DFT results

Q: What does HSE06 on r2SCAN geometries give for an O atom (bonded to 2 In and 2 Zn; 3.03 Å from the defect) at an O vacancy (charge +2; the missing O was bonded to 2 In and 2 Zn; nearest metals Zn at 1.8 Å, In at 2.3 Å, In at 2.3 Å, Zn at 2.8 Å and Ga at 3.3 Å) in amorphous In-Ga-Zn-O (In:Ga:Zn = 1:1:2) (remark: such values missed their lab check; a learned potential made the glass)?
A: The ¹⁷O QCC (C_Q) is -2.76 MHz.

Task: estimate the TASK result for V_O near the Al2O3/InP(001) interface (In-terminated InP) (5.8 Å into the amorphous Al2O3 from interface 2, the lower cation-terminated (001) face of InP against Al2O3, at a site bonded to 3 Al) (remark: one site in one model; a nearby site is lower; a lower state of another sort isn't counted; not converged with the cell's size; a lower structure may be missing; the same calculation in HSE06 missed its lab check).
Answer: trap energy ET − EV for the +2/+1 transition, with respect to the InP valence band 0.66 eV